Computed values

PbSi$_{11}$ in P3m1 by MACE-MPA-0 (machine-learned potential) => volume 21.9 Å³ per atom
WMo in Cmmm, +1.5% biaxial strain in the (010) plane by EAM (force field) => volume 16.1 Å³ per atom
t-hafnium dioxide, biaxial ε$_∥$ = -1%, (001) plane by PBE => strain normal to the (001) plane 0.447 %
O$_6$RuSn$_2$Ta in Fm-3m by PBE => density of states within about 0.2 eV of the Fermi level 0.372 states/eV per atom, spin polarisation near the Fermi level -43.55 %, largest spin moment on one atom 0.554 μB
K2Pb2PSb in P3m1 by PET-MAD-S 1.6 (machine-learned potential) (remark: without LO-TO splitting) => top optical phonon 238 cm⁻¹
CoNi$_2$Pt in R-3m by r2SCAN => net moment 0.91 μB per atom
beta-NaFeO2-type magnesium silicon nitride, biaxial ε$_∥$ = +3%, (010) plane by PBEsol => mean electron mass 0.34 electron masses
KCuTiN2 in P-4m2, -0.5% biaxial strain in the (001) plane by PBEsol => theoretical band gap 1.12 eV
Pt2GeSi in P4/mmm by PBE => density of states within about 0.2 eV of the Fermi level 0.453 states/eV per atom, mean Fermi velocity 7.433 10⁵ m/s, shear modulus (Hill average) 15.02 GPa, Young's modulus (Hill average) 43.73 GPa, elastic constant C11 180.6 GPa, elastic constant C12 154.7 GPa
AlO$_4$ScZn in R3m, biaxial ε$_∥$ = -1%, (0001) plane by PW91 => volume 11.0 Å³ per atom
HfTiO4 in Cm, +3% biaxial strain in the (010) plane by MACE-MPA-0 (machine-learned potential) => energy relative to the unstrained cell 19.53 meV/atom, mean in-plane stress, positive in tension 7.211 GPa
GdNaO$_2$ in I4$_1$/amd, biaxial ε$_∥$ = +3%, (001) plane by LDA+U => largest spin moment on one atom 6.862 μB
CuPt-ordered GaP$_{0.5}$As$_{0.5}$ by GFN1-xTB (tight binding) => volume 23.2 Å³ per atom
Co$_2$La$_3$ in R-3 by LDA => density of states within about 0.4 eV of the Fermi level 1.104 states/eV per atom
Mo$_3$S$_8$Ta in P-6m2 by GFN1-xTB (tight binding) => density of states within about 0.4 eV of the Fermi level 0.220 states/eV per atom, shear modulus (Hill average) 23.75 GPa, Young's modulus (Hill average) 62.35 GPa, elastic constant C11 149.5 GPa, elastic constant C12 46.26 GPa, elastic constant C13 12.52 GPa
Ti3Ga in I4/mmm by PBEsol => density 5.603 g/cm³, mean distance to the nearest neighbour 2.740 Å, lattice constant a 3.875 Å, lattice constant c 8.420 Å, mean distance from the Ti site to its 12 nearest neighbours 2.821 Å